1. Li4Ba2As3P [Amm2]: HSE06 hybrid DFT alloy formation enthalpy from the I4/mmm parent compounds Li2BaAs2 and Li2BaP2 5.017 meV/atom